DFT results

## In3Ga2As5 (space group Imm2)
mBJ results
theoretical band gap: 0.77 eV

## ZrS₂ (space group R-3m, No. 166)
HSE06+D3(BJ) results
theoretical band gap: 1.60 eV
experimental value: ZrS2 (phase not stated): band gap = 1.68 eV (single crystal, 298 K, indirect, E perpendicular to c, optical transmission)

## Sr3PCl3 (space group Pm-3m)
SCAN0 results
theoretical band gap: 3.36 eV

## La₄SiSeS₂ (space group P2/m, No. 10), at the lattice parameters of Y₄SiSeS₂
AM05 results
theoretical band gap: 0.00 eV

## V₃C₄ (space group Immm, No. 71), at the lattice parameters of V₃B₄
r²SCAN+D3(BJ)-ATM results
theoretical band gap: 0.00 eV

## AuPS₂ (space group Cm, No. 8), ε_[001] = +0.8%, uniaxial
DD-RSH-CAM+SOC results
theoretical band gap: 0.97 eV

## RbCdP (space group P-6m2, No. 187), at the lattice parameters of CsCdP
WC results
theoretical band gap: 0.00 eV

## MgHg₂Cl₆ (space group C2/m, No. 12)
r²SCAN+rVV10 results
theoretical band gap: 2.72 eV

## SnSi2Ge (space group Imm2)
DFT (PBEsol) results
theoretical band gap: 0.00 eV

## monteponite (CdO), +1.6% biaxial strain parallel to (001)
TM results
theoretical band gap: 0.00 eV
experimental value: unstrained CdO (Fm-3m): optical gap = 2.1 eV (mostly optical values, may exceed electronic gap)

## Li₄SnSiS₆ (space group Cm, No. 8)
evGW0@r²SCAN results
theoretical band gap: 4.57 eV

## NiGaAs (space group F-43m, No. 216)
OFR2 results
theoretical band gap: 0.00 eV

## MgCd2S2Te (space group P3m1)
AM05 results
theoretical band gap: 0.25 eV

## B5P3Sb2 (space group R3m), +3% biaxial strain in the (0001) plane, other dimensions held
HSE06 hybrid DFT results
theoretical band gap: 0.92 eV

## ZnTe, +4.5% [110]/[001] shear strain
evGW0@r²SCAN results
theoretical band gap: 2.37 eV
experimental value: unstrained ZnTe (cubic, F-43m): band gap = 2.2 eV (298 K)

## BiTeSe (space group C2/m)
PBEsol+D3(BJ) results
remark: doubtful: the gap is so narrow that the bands may be crossed or inverted
theoretical band gap: 0.06 eV